Computed values

tetragonal CoFeGaRu (P4/nmm, no. 129) by PBEsol+SOC → DOS near E$_{F}$ (about ±0.4 eV) 0.687 states/eV per atom, maximum site-projected spin moment 2.712 μB, largest orbital moment magnitude on any atom 0.062 μB, relative energy vs. F$\bar{4}$3m ordering -24.73 meV per atom
monoclinic MnO (Cm, no. 8), at 6 GPa by r²SCAN → net spin moment 0.00 Bohr magnetons per atom
Fe14CoPb (Cmmm) by PBEsol → mean atomic volume 11.7 Å³/atom
SrCd2As2 (P-3m1), +0.8% uniaxial strain along [0001] by PBEsol (remark: without LO-TO splitting) → top zone-centre optical mode 170 cm-1
hexagonal GeMnMo (P$\bar{6}$2m, no. 189) by PET-OMat-S (machine-learned potential) (remark: doubtful: it relaxed to a cell whose proportions differ from the given one's by over 8%) → mean atomic volume 14.1 Å³/atom
monoclinic Cl$_{2}$HfI$_{4}$Zr (C2, no. 5), ε$_{biax}$ = -2% in the (001) plane by rev-vdW-DF2 → spectral reflectance at 589 nm 15.60 %, refractive index at 589 nm 2.303, extinction coefficient at 589 nm 0.073, refractive index at 193 nm 2.241, extinction coefficient at 193 nm 1.265
tetragonal Ni$_{3}$P$_{2}$ (P$\bar{4}$m2, no. 115), +1% uniaxial strain parallel to [100] by r²SCAN → calculated E$_{gap}$ 0.00 eV
Hf2Si (I4/mcm) by BEEF-vdW → DOS near E$_{F}$ (about ±0.2 eV) 0.404 states/eV per atom, G$_{Hill}$ 103.2 GPa, E$_{Hill}$ 250.6 GPa, elastic constant C$_{11}$ 264.7 GPa, elastic constant C$_{12}$ 91.34 GPa, elastic constant C$_{13}$ 81.22 GPa